Calculated properties

bare W(110) versus amorphous SiO2 with 4.1 OH per nm², initial uptake of methoxo(methyl)bis(methylcyclopentadienyl)hafnium after the inhibitor 3-hexyne (100 Pa; a full layer wherever it stays), precursor at 10 Pa / transition-state theory on r2SCAN+rVV10 (no better than guessing on published processes) (remark: this method missed its lab check on sticking probabilities; first steps on ideal surfaces, not a film's selectivity; one patch of a glass that a learned potential made; the reference surface relaxed to a lower form; the slab has a lower form; this approach missed its lab check on selectivity; uptake on W(110) is rough) / log10(R_W(110)/R_SiO$_2$) for uptake at 150 °C: -21.0 / log10(R_W(110)/R_SiO$_2$) for uptake at 250 °C: -17.8 / log10(R_W(110)/R_SiO$_2$) for uptake at 350 °C: -15.1